Computed values

Task: estimate the r2SCAN on r2SCAN+rVV10 geometries result for a C atom (bonded to 3 H and P; one of 3 alike) of intact adsorbed PMe3 on pristine copper (111) substrate (adsorbate coverage of 1.14 per nm²).
Answer: Bader charge of C (ground state) -0.65 e